DFT results

When Ti₂MoAl₂ (space group C2/m) is calculated with PET-MAD-S 1.6 (machine-learned potential), the ΔHf is -0.3 eV per atom.

We ran GGA-PBEsol on Mn₂FeSn (space group F4̄3m) (remark: doubtful) and found that its lowest optical phonon frequency at Γ (imaginary shown as negative) is 200.2 1/cm.